First-principles data

HCl-dosed β-Si3N4(0001) with 6.0 nm⁻² OH and 6.0 nm⁻² NH, at HCl coverage 0.7 nm⁻² (1.50 nm^2 surface supercell) was studied in r2SCAN+rVV10 (remark: the starting surface has a lower form), where its mean Bader charge (added Cl held by hydrogen bonds alone) equals -0.73 e.